Simulation summary

At the PBE level, the (001) surface of Fe₂Co (Fmmm, #69) (d_slab = 12.1 Å) shows an average nearest-neighbor distance ⟨dNN⟩ of 2.430 Å, a film thickness (nucleus to nucleus) of 9.950 Å and a shortest nearest-neighbor distance of 2.417 Å.

At the PBEsol level, a (10-10)-oriented slab of ScAgGe (slab thickness of about 8 Å, indexed in the ordered cell, Ag atoms nearest the surface replaced with Au) shows an average nearest-neighbor distance ⟨dNN⟩ of 2.655 Å, a vertical distance between the top and bottom atoms of 6.385 Å and a minimum distance d_min from a substitution site to any atom in the rest of the slab of 2.567 Å.

At the PBE+D3(BJ) level, a two-dimensional crystal of VHfS₄ (P2/m, #10) (2-layer slab) shows an average nearest-neighbor distance ⟨dNN⟩ of 2.414 Å, a vertical distance between the top and bottom atoms of 8.611 Å and an average interlayer spacing of 5.620 Å.

According to PBEsol, the (11-20) surface of CoCu (R-3m, #166) (d_slab = 4.9 Å) has an average nearest-neighbor distance ⟨dNN⟩ of 2.372 Å, a film thickness (nucleus to nucleus) of 3.672 Å and a shortest nearest-neighbor distance of 2.324 Å.

At the PBEsol level, the (001) surface of TiTaSi4 (P2/c) (8.3 Å film) shows an average nearest-neighbor distance ⟨dNN⟩ of 2.505 Å, a film thickness (nucleus to nucleus) of 7.298 Å and a shortest nearest-neighbor distance of 2.471 Å.

At the PBE+D3(BJ) level, a two-dimensional crystal of ordered Ge₀.₅Si₀.₅CrTe₃ (R3, #146) (2-layer slab) shows an average nearest-neighbor distance ⟨dNN⟩ of 2.555 Å, a vertical distance between the top and bottom atoms of 10.13 Å and an average interlayer spacing of 6.690 Å.

According to PBE, the (11-20) surface of ordered KBa₁.₅Sr₁.₅ (R3m, #160) (d_slab = 3.5 Å) has an average nearest-neighbor distance ⟨dNN⟩ of 4.264 Å, a film thickness (nucleus to nucleus) of 0.000 Å and a shortest nearest-neighbor distance of 4.182 Å.

According to PBE, the (001) surface of VW₂Si₆ (Fmmm, #69) (d_slab = 20.4 Å) has an average nearest-neighbor distance ⟨dNN⟩ of 2.560 Å, a film thickness (nucleus to nucleus) of 18.20 Å and a shortest nearest-neighbor distance of 2.497 Å.

At the PBEsol level, the (100) surface of CoNiCu (Imm2, #44) (d_slab = 6.1 Å) shows an average nearest-neighbor distance ⟨dNN⟩ of 2.368 Å, a film thickness (nucleus to nucleus) of 4.929 Å and a shortest nearest-neighbor distance of 2.282 Å.

According to PBE+D3(BJ), a two-dimensional crystal of γ-InSe (2-layer slab) has an average nearest-neighbor distance ⟨dNN⟩ of 2.662 Å, a vertical distance between the top and bottom atoms of 13.70 Å and an average interlayer spacing of 8.324 Å.

According to PBEsol, a (11-20) film of MgZnO2 (about 8 Å thick ({110} on the underlying cubic axes), with Sn for the outermost Zn) has an average nearest-neighbor distance ⟨dNN⟩ of 1.952 Å, a vertical distance between the top and bottom atoms of 7.247 Å and a minimum distance d_min from a substitution site to any atom in the rest of the slab of 2.037 Å.

According to PBE, the (001) surface of C2/c clinoferrosilite (FeSiO₃) (d_slab = 9.9 Å) has an average nearest-neighbor distance ⟨dNN⟩ of 1.701 Å, a film thickness (nucleus to nucleus) of 8.044 Å and a shortest nearest-neighbor distance of 1.586 Å.

At the PBE level, the (001) surface of RuNiGeSi (P21) (14.3 Å film) shows an average nearest-neighbor distance ⟨dNN⟩ of 2.386 Å, a film thickness (nucleus to nucleus) of 13.45 Å and a shortest nearest-neighbor distance of 2.291 Å.

According to PBEsol, the (110) surface of In₂NP (Pmc2₁, #26) (d_slab = 16.6 Å) has an average nearest-neighbor distance ⟨dNN⟩ of 2.232 Å, a film thickness (nucleus to nucleus) of 15.32 Å and a shortest nearest-neighbor distance of 2.030 Å.

According to PBE, the (110) surface of LiZnN (F-43m) (10.4 Å film) has an average nearest-neighbor distance ⟨dNN⟩ of 2.069 Å, a film thickness (nucleus to nucleus) of 9.466 Å and a shortest nearest-neighbor distance of 2.016 Å.

According to PBE+D3(BJ), a two-dimensional crystal of HfSSe (P-3m1, #164) (3-layer slab) has an average nearest-neighbor distance ⟨dNN⟩ of 2.580 Å, a vertical distance between the top and bottom atoms of 14.88 Å and an average interlayer spacing of 5.882 Å.

According to PBEsol, the (10-10) surface of In2BiTe3 (P-3m1) (15.3 Å film) has an average nearest-neighbor distance ⟨dNN⟩ of 3.032 Å, a film thickness (nucleus to nucleus) of 13.85 Å and a shortest nearest-neighbor distance of 2.953 Å.

At the r²SCAN level, the (110) surface of AlAs (d_slab = 10.0 Å) shows an average nearest-neighbor distance ⟨dNN⟩ of 2.437 Å, a film thickness (nucleus to nucleus) of 8.445 Å and a shortest nearest-neighbor distance of 2.415 Å.

At the PBEsol level, the (11-20) surface of ordered CuIn₀.₅Al₀.₅O₂ (R-3m, #166) (d_slab = 7.7 Å) shows an average nearest-neighbor distance ⟨dNN⟩ of 1.872 Å, a film thickness (nucleus to nucleus) of 6.594 Å and a shortest nearest-neighbor distance of 1.799 Å.

According to PBE, the (100) surface of Zr₃Ga₂ (P4/mbm, #127) (d_slab = 7.4 Å) has an average nearest-neighbor distance ⟨dNN⟩ of 2.749 Å, a film thickness (nucleus to nucleus) of 5.864 Å and a shortest nearest-neighbor distance of 2.649 Å.

At the PBEsol level, a (0001)-oriented slab of Cu₂Al₃ (around 10 angstroms thick, outermost aluminum swapped out for tantalum) shows an average nearest-neighbor distance ⟨dNN⟩ of 2.480 Å, a vertical distance between the top and bottom atoms of 8.774 Å and a minimum distance d_min from a substitution site to any atom in the rest of the slab of 2.592 Å.

According to PBEsol, the (11-20) surface of TaW₂C₃ (P-6m2, #187) (d_slab = 8.8 Å) has an average nearest-neighbor distance ⟨dNN⟩ of 2.117 Å, a film thickness (nucleus to nucleus) of 7.317 Å and a shortest nearest-neighbor distance of 2.015 Å.

According to PBEsol, the (001) surface of PtAs₂ (C2/m, #12) (d_slab = 16.6 Å) has an average nearest-neighbor distance ⟨dNN⟩ of 2.506 Å, a film thickness (nucleus to nucleus) of 15.15 Å and a shortest nearest-neighbor distance of 2.449 Å.

At the PBE+D3(BJ) level, a two-dimensional crystal of NbSe₂ (P6₃/mmc, #194) (1L nanosheet) shows an average nearest-neighbor distance ⟨dNN⟩ of 2.601 Å, a vertical distance between the top and bottom atoms of 3.369 Å and an a-axis lattice constant of 3.434 Å.